Crystal & System & Theory & Bader partial charge of the reacting nitrogen atom at the transition state [e] & Bader partial charge of the reacting indium atom at the transition state [e] & Bader partial charge of the reacting gallium atom at the transition state [e] & Bader partial charge of the reacting carbon atom at the transition state [e] \\
\hline
bare InN(000-1)-2×2 surface with In adatoms & reaction Ga(C2H5)3(g) → Ga(C2H5)2* + C2H5* (dissociative adsorption; Ga(C2H5)2 goes to the N rest atom and C2H5 to the In adatom) at an adatom and the nearest rest atom (bare In and bare N), 1.30 nm² slab cell & r2SCAN+rVV10 & -1.55 & 1.35 & 1.39 & -0.47 \\